First-principles data

Task: estimate the RPBE//r2SCAN+rVV10 result for the reaction Hf* + 4 Cl* + 2 CF3COOH(g) → Hf vacancy + HfCl2(CF3COO)2(g) + 2 HCl(g) at a top Hf atom (originally bonded to 4 O and 3 Cl) on chlorinated m-HfO₂(1̄11), Cl areal density 9.2 × 10¹⁴ cm⁻² (1.31 nm² surface cell) (remark: r2SCAN+rVV10 missed its lab check on which materials etch; includes the strain of a crowded layer; may include a rearrangement of the surface).
Answer: overall reaction energy per removed atom -1.92 eV

Task: estimate the HSE06 result for O-site vacancy in 5:1 In:Y amorphous oxide (cation atomic ratio) (EF = E_CBM, μ = ½E(O₂)) (remark: a learned potential made the glass; not checked against measurements; some of its traps are shallow in r2SCAN, and may ionise in a larger cell; at some sites another trap is over 1 eV lower).
Answer: σ of the defect formation energy E^f over all sampled sites for q = 0 1 eV

Q: What does CCSD(T)//ωB97X-D3(BJ) give for the gas-phase ligand exchange Al(CH3)2Cl + SiH(CH3)3 → AlH(CH3)2 + SiCl(CH3)3 (remark: not checked against measurements)?
A: The activation enthalpy at 298 K relative to the separated reactants on the singlet surface is 69.7 kJ mol⁻¹.

Q: What does r2SCAN give for decohesion between adjacent (110) planes in tetragonal CuAu in P4/mmm, tetragonal (L1_0 ordered structure) (remark: this method missed its lab check; leaves out plastic flow and lattice trapping)?
A: The Griffith K_Ic for the least tough crack-front direction is 0.425 MPa m^0.5 and the Griffith K_Ic for the toughest crack-front direction is 0.514 MPa m^0.5.

Task: estimate the PBEsol on HSE06 geometries result for carbon substituting for oxygen complexed with germanium substituting for zirconium (C_O–Ge_Zr) in monoclinic zirconium(IV) oxide (charge +1, spin 1/2, on the O site with 4 Zr at a mean 2.21 Å, about C1 symmetry, nucleus: Zr with 7 O at 2.01 to 2.43 Å, 3.39 Å from the atom with the most spin) (remark: this charge is never the stable one; the isotropic part is numerically unsure by about 3 MHz; the isotropic part lacks core polarization).
Answer: isotropic hyperfine parameter a for zirconium-91 -6.41 MHz

Q: What does LAK with a full core hole on r2SCAN geometries give for an O atom (neighbours Ga at 1.91 Å (which has 4 O), In at 2.12 Å (5 O), In at 2.21 Å (5 O), In at 2.31 Å (6 O); 2.32 Å from the defect) at an O vacancy (charge 0; the missing O was bonded to 4 In; nearest metals In at 1.7 Å, In at 1.9 Å, In at 2.3 Å, In at 2.4 Å and Ga at 3.5 Å) in amorphous In-Ga oxide (In:Ga = 2:1) (1 eV broadening, energy scale calibrated to ZnO's measured peak) (remark: not checked against measurements; a learned potential made the glass; it may ionize in a larger cell)?
A: The O K-edge absorption intensity at the top of peak 1 of 3 (as a cross section) is 0.95 Mb, the O K-edge XAS intensity at the top of peak 2 of 3 (as a cross section) is 0.66 Mb and the O K-edge absorption cross section at the 3rd of 3 peaks is 0.74 Mb.

Q: What does rev-vdW-DF2//r2SCAN+rVV10 give for the etch step (*N)2(*NH)Si(NH2) + HF(g) + HF(g) → (*N)2SiF(NH2)···*NH2 + HF(g) (HF adding across the Si-N back bond (to *NH), with a second HF as the proton's relay) on a-Si₃N₄ surface model with 4.3 NH₂ sites and 4.3 NH sites per nm² (reacting Si with initial Si–N 1.71, 1.71, 1.81, 1.85 Å, 1.16 nm² supercell) (remark: r2SCAN+rVV10 missed its lab check on barriers; a higher saddle may lie on the way; its edge-sharing tetrahedra may be unusually reactive; one patch of a glass that a learned potential made; one site of one small amorphous model; other bonds change too; the saddle covers only a later part of the step; the surface is metastable, as it has a lower form)?
A: The transition state energy ETS referenced to the free reactants is -0.71 eV.

Q: What does LC-ωPBE-D3(BJ)/SMD//B3LYP-D4 give for the reaction of Si(NHSiH₃)(OH)₂-NHSiH₃ (cluster model of silicon nitride) with HO₂⁻ in water that cleaves the Si-N bond of the cluster while leaving the O-O bond of HO₂⁻ intact (3 extra explicit H2O, [etchant] = 1 M, associative pathway) (remark: this method missed its lab check)?
A: The Gibbs energy ΔG of the post-reactive complex relative to the reactants at infinite separation (25 °C) is -17.4 kJ mol⁻¹.

Q: What does rev-vdW-DF2 give for H₂O* → OH* + H* on Ru(0001) with 1.9 chd per nm² (1.59 nm² cell, chd: 1,3-cyclohexadiene) (remark: not checked against measurements)?
A: The reaction energy at infinite separation of the adsorbed species is -0.61 eV.

Task: estimate the HSE06+D3(BJ)//r2SCAN+rVV10 result for an isolated Sn atom adsorbed on the basal plane of single-layer 1T-ZrS₂ (remark: the same calculation in r2SCAN+rVV10 missed its lab check on metal adatoms; the program warned about an electronic state; may depend on the cell and k-mesh).
Answer: adsorption energy relative to the free atom (negative = bound) -2.391 eV

Q: What does PBE0-D3(BJ)/SMD//B3LYP-D4 give for the aqueous cleavage of the Ti-O bond of Ti(OH)3-OTi(OH)3 (a cluster model of TiO2) by HF (1 further explicit water, etchant at 1 mol/L, a path on which the metal first binds the new group) (remark: this method missed its lab check; in ωB97M-V/SMD it lies below a neighboring minimum, so is no barrier from that side; includes the metal's uptake of water; the metal may hold too few waters; forms with a further bridge, which can be much lower, were left out)?
A: The ΔG‡(TS1) vs. separated reactants (Ti–F formation + H transfer, 25 °C) is 18.3 kJ mol⁻¹.

Q: What does r2SCAN + T-matrix and Boltzmann transport give for Mo on Si's site in diamond cubic Si in Fd-3m (charge -1, 1 unpaired electron, no free-carrier scattering) (remark: this method missed its lab check on dopants that give free carriers; leaves out scattering by the defect's spin or reorientation; rough, as it's largely extrapolated to long waves; sensitive to a small gap between the defect's levels)?
A: The kL (300 K, defect conc. 1e21 cm⁻³) is 25.6 W m⁻¹ K⁻¹.